rev-vdW-DF2//r²SCAN+rVV10 run on OH-terminated α-cristobalite SiO2(101), 4.9 single SiOH/nm², reaction O-WCl4* + AlMe3 → O-WMeCl3* + AlMe2Cl (ligand swap with a co-reactant; following O-H* + WCl5 → O-WCl4* + HCl; the grafted W is bonded to one O and one OH of the surface), surface supercell of 1.63 nm² (remark: not checked against measurements) finished: activation energy with respect to the adsorbed reactant = 0.00 eV, TS energy vs. separated reactants = -0.90 eV, reverse activation barrier measured from the adsorbed final state = 0.81 eV, effective energy barrier including the desorption step (largest climb from any state to any later state) = 1.13 eV
r²SCAN+rVV10 run on 3R-MoS2, zinc replacing molybdenum finished: Q_Bader(Zn), q = 0 = 0.97 e, Q_Bader(Zn), q = -1 = 0.97 e, Q_Bader(Zn), q = -2 = 0.97 e
transition-state theory on optB88-vdW//r²SCAN+rVV10 run on β-Si3N4(0001) with 6.0 Si-H and 6.0 NH per nm², reaction RuO4 → RuO4(H)* (in which the surface's Si-H bond parts, with what it took from the surface in brackets), 1.50 nm² cell, gas at 10 Pa (remark: r2SCAN+rVV10 missed its lab check on sticking probabilities; an electron probably moves on adsorption; the path was followed in a higher electronic state; with estimated vibrations) finished: log10 of net reaction events per site per second at 150 °C, disregarding competing reactions = 2.8, log10 of net reaction events per site per second at 250 °C, disregarding competing reactions = 2.5, log10 of net reaction events per site per second at 350 °C, disregarding competing reactions = 2.4, log10 of net reaction events per site per second at 450 °C, disregarding competing reactions = 2.3
r²SCAN+rVV10 run on bare AlN(10-10) surface, surface Al atom (bonded to 3 N, and to C of the adsorbate; level with the adsorbate-free surface's top heavy atom) beside reacted AlMe3 (split into C2H6Al (on Al and N) and CH3 (on Al)), adsorption density 1.08 nm⁻² (remark: other products may be lower) finished: shortest Al-N bond distance = 1.85 Å, longest Al–N bond length = 1.89 Å, Al–C bond length to the adsorbate = 2.11 Å
transition-state theory with Eckart tunneling on ωB97M-V//ωB97X-D3(BJ) run on gas-phase oxidative addition Ru(C2H5)Cp(CO) + CH3CH2I → Ru(C2H5)2CpI(CO) (remark: this method missed its lab check on rates; may be far slower at low pressure; backside and radical paths weren't searched) finished: decadic logarithm of the fraction of reactive collisions in the infinite-pressure limit at 100 °C = -21.3, decadic logarithm of the fraction of reactive collisions in the infinite-pressure limit at 200 °C = -18.1, decadic logarithm of the fraction of reactive collisions in the infinite-pressure limit at 300 °C = -16.0, decadic logarithm of the fraction of reactive collisions in the infinite-pressure limit at 400 °C = -14.5
r²SCAN+rVV10 run on WCl5 on Si0.5Ge0.5(100)-(2×1):H, one H on every dimer atom, non-dissociative adsorption, θ = 0.82 nm⁻² (remark: one random arrangement of the alloy) finished: surface distortion energy = 0.17 eV, distortion energy of the adsorbate, E_dist,ads = 0.33 eV, adsorbate-slab interaction energy, excluding deformation energies = -1.38 eV, nonlocal dispersion component of E_ads = -0.48 eV, ZPE change on adsorption = 0.02 eV, maximum adsorbate vibrational wavenumber (harmonic approximation) = 387 cm^-1
optB88-vdW//rev-vdW-DF2 run on the reaction cyclo[CH2CH2CH2CHCHCH]* → chd* + H* on Ru/Si-terminated CsCl-type RuSi(110), chd: 1,3-cyclohexadiene (remark: the same calculation in rev-vdW-DF2 missed its lab check) finished: Ea from the adsorbed reactant = 0.85 eV
DFT-PBEsol run on hydroxylated monoclinic HfO2(-111) with terminal and bridging OH densities of 2.3 and 2.3 nm⁻² respectively, band of the rock of CH3 bonded to N (the 3rd highest in wavenumber of 3 such; 2 modes per cell) at the reacting site after the step O-H* + SiMe2(NMe2)2 → O-SiMe2(NMe2)* + HNMe2, simulation cell of 1.3 nm² (remark: not checked against measurements; the product may have lower forms) finished: IR intensity per cell with the field normal to the surface = 1.5 km/mol
CCSD(T)//ωB97X-D3(BJ) run on F atom loss from gaseous GeF3 to form GeF2 (remark: not checked against measurements) finished: bond dissociation energy (BDE) at 0 K = 2.86 eV
one-shot HSE06 on r²SCAN+rVV10 orbitals and geometries run on a free-standing (-111) film of 5 cation layers cut from monoclinic (P21/c) ZrO2, with 4 H2O taken up on each face per 44 Å² cell (remark: not checked against measurements) finished: excess energy over the bulk monoclinic (P21/c) polymorph and free H2O molecules at 0 K = -82.4 meV per cation
a mean-field microkinetic model on rev-vdW-DF2 (worse than guessing on published processes) run on Ir deposition on an Ir(111) substrate by thermal ALD with sequential exposures to Ir(C5H7O2)(CO)2 and O3, doses: 10 Pa for 2 s then 100 Pa for 10 s, with 5 s purges, acac: acetylacetonate (remark: this model missed its lab check; the model has no sink for the precursor's carbon, so any that stays limits growth; saturation is unsure, as dense layers rebuild the surface; unlimited, CVD-like growth from an endless supply of gas, with solid C favoured) finished: net Ir loading per cycle at T = 400 °C = 10 atoms/nm²
HSE06 ΔSCF on r²SCAN+rVV10 geometries run on pristine (0001) facet of α-phase Al2O3, C atom (bonded to 2 H, C and Ga, and to Al of the surface) of intact adsorbed GaEt3, adsorption density 0.73 nm⁻² (remark: not checked against measurements; at best metastable, as a reacted form is lower) finished: core-level C 1s binding-energy shift (relative to C bonded to 2 H, C and Ga in gaseous GaEt3) = -0.14 eV
DFT (r2SCAN) run on an O vacancy near the interface of amorphous HfO2 on amorphous In3GaZn2O8, 6.3 Å into the amorphous In3GaZn2O8 from interface 2, total charge +2, reaction: H in the O vacancy + H on a nearby anion → the vacancy + H2 (remark: one path at one site in one model; the products have a lower arrangement; not checked against measurements) finished: Ea,rev = 0.03 eV, reaction energy ΔEr (EFS − EIS) = 1.39 eV
HSE06 ΔSCF run on Si3N4 capped with SiO2, N atom (bonded to 3 Si at 1.70 to 1.71 Å; 3.3 Å from the defect's centre; 5.6 Å into the amorphous Si3N4 from the interface) at a Si dangling bond (backed by three N) (charge -1; 6.9 Å into the amorphous Si3N4 from the interface) in a stack (remark: atoms' shifts narrowly missed their lab check; one small model of the interface) finished: N 1s core-level shift with respect to the mean binding energy in the interior of a-Si3N4 without the defect = -0.77 eV
r²SCAN+rVV10 run on otherwise H-covered Ge(001)-2×1, reaction Cl* + H* → HCl(g) (recombinative desorption) with one atom from each of two neighbouring top atoms that aren't dimerised (GeH-Cl and SnH-H), 2.56 nm² cell finished: d(Cl–H) at the TS (bond formed) = 1.39 Å, d(Sn–H) at the TS (bond cleaved) = 2.24 Å, d(Ge–Cl) at the TS (bond cleaved) = 2.85 Å, minimum possible magnitude of the imaginary frequency at the saddle point = 221 cm^-1
PBE0-D3(BJ)//ωB97X-D3(BJ) run on F⁻ + SiF(NH2)2⁺ ion-pair channel of gas-phase SiF2(NH2)2 under electron impact (remark: not checked against measurements) finished: thermochemical threshold at 0 K = 9.99 eV
hybrid DFT (HSE06) run on substitutional N at the O site in low-density amorphous InGaZnO4 (ρ = 4.75 g/cm³), at the oxygen site whose three bonds to indium measured 2.11, 2.14 and 2.26 Å before defect formation (remark: a learned potential made the glass; not checked against measurements, and a related check on crystals missed; the RPA puts such levels lower in energy; one site in one model) finished: charge-state transition level (+/-) under the CBM = 0.85 eV
PBEsol ΔSCF on r²SCAN+rVV10 geometries run on bare (110)-oriented molybdenum surface, C atom (bonded to 3 H and C; one of 2 alike) of intact adsorbed SiMe3(NEt2), adsorption density 0.89 nm⁻² (remark: its lab check passed, but had no case like this; the hole is probably overscreened in this small cell; a charge-transfer final state, so the main line may lie higher) finished: C 1s core-electron binding energy (CEBE) from EF on a scale anchored to one measured line = 285.47 eV
ωB97M-V/C-PCM//B3LYP-D4 run on aqueous cleavage of the Si-O bond of Si(CH2SiH3)(OH)2-OSiH3 (a cluster model of a low-k film or a silane's monolayer) by F⁻, 3 added explicit waters, c(etchant) = 1 mol/L, along the associative path (remark: this method missed its lab check) finished: complexation free energy at 25 °C (reactant complex minus separated reactants) = 13.5 kJ mol⁻¹, first transition-state free energy referenced to the reactants at infinite separation (silicon–fluorine bond formation, 25 °C) = 40.5 kJ mol⁻¹, Gibbs energy of the addition intermediate at 25 °C measured from the isolated reactants = 34.0 kJ mol⁻¹, G_rel(TS2) at 25 °C (Si–O bond rupture, isolated reactants = 0) = 62.4 kJ mol⁻¹, ΔG of the product complex vs. separated reactants (25 °C) = 29.5 kJ mol⁻¹
rev-vdW-DF2 run on Hf(OtBu)4 adsorbed on TiN(111), with a full layer of O in the places of the next N, and H on one O in three, coverage 0.62 per nm², reacted: HfC16H38O4 (with H2 from the surface, on O) (remark: not checked against measurements; an idealized termination; other products may be lower) finished: reactive chemisorption energy, gas-phase reference (negative = exothermic) = -1.91 eV
RPBE//rev-vdW-DF2 run on CH3NH2 adsorbed on the Al/Ni-terminated NiAl(110) surface (remark: the same calculation in rev-vdW-DF2 missed its lab check) finished: adsorption energy ΔE_ads (exothermic negative) = -0.52 eV, formation energy referenced to gas-phase CH4, NH3 and H2 = 0.64 eV
transition-state theory on rev-vdW-DF2//r²SCAN+rVV10 run on clean Si(001)-(2×1) surface, εxx = εyy = −1.5%, reaction Al (adatom) + Si (top layer) → Al (top layer) + Si (adatom) (an adatom's exchange into the top layer), surface supercell of 2.29 nm² (remark: not checked against measurements; a lower path may exist) finished: log10 k (k in s⁻¹) at 400 °C = 2.0, log10 k (k in s⁻¹) at 600 °C = 4.5, log10 k (k in s⁻¹) at 800 °C = 6.1, log10 k (k in s⁻¹) at 1000 °C = 7.2
DFT (r2SCAN) run on amorphous In-Zn oxide (In:Zn = 1:1), O atom (bonded to 2 In and 1 Zn; 3.63 Å from the defect) at an O vacancy holding one H (charge -1; as H on metal; the missing O was bonded to 2 In and 1 Zn; nearest metals In at 1.9 Å, Zn at 2.1 Å, In at 2.2 Å, In at 3.2 Å and Zn at 3.6 Å) (remark: not checked against measurements; a learned potential made the glass; the structure isn't a minimum in HSE06; it may ionize in a larger cell; metals trap two of the electrons, and in HSE06 such forms are almost never as stable as charge +1; without the cell's charged background, about 0.2 eV higher per unit of positive charge; with the core hole its sign may differ) finished: initial-state O 1s core-level binding energy shift relative to the O average in the defect-free film = -0.18 eV, O 1s BE shift (initial state only, same atom, defective minus pristine) = 0.00 eV
RPBE run on interlayer of hydrogen (8.1 atoms/nm²) sandwiched between two (111) surfaces of L1_2-ordered Al3Sc, stack given from the bottom upwards, close-packed rows parallel, two leads in alignment (remark: the same calculation in r2SCAN missed its lab check; an idealized interface; a lower structure may exist) finished: work of separation for the easiest cleavage plane = 1.14 J m-2